Simulation summary

Within PBEsol, orthorhombic Fe2Co3Ni3B4 [No. 38] is found to have an average distance from Fe to its 15 nearest neighbors of 2.445 Å.